Calculated properties

monoclinic Ba8Cr3N8 [#12]
functional: HSE
calculated band-gap energy: 0.32 eV

orthorhombic Fe7Co [#47]
functional: r²SCAN
worst-axis ρ0λ: 10.9 ×10⁻¹⁶ Ω m²
spin polarisation of the current: 55 %